DFT results

Calculations on CoNiSi₄(112̄0) (R3̄m) (7.5 Å thick film) with PBEsol yield an electron work function of 5.0 eV.